DFT results

- mitrofanovite Pt3Te4 (space group R-3m), B substituting for Te (site 2 of 2), 1 in 16: r2SCAN-L substitution energy 1.8 eV
- rhombohedral Ag3NO3Se (space group R3c, rhombohedral), Br incorporated on the O sublattice, 1 in 12: HSE06 hybrid DFT (remark: doubtful: it includes the strain energy of another functional's geometry) substitution energy 1.7 eV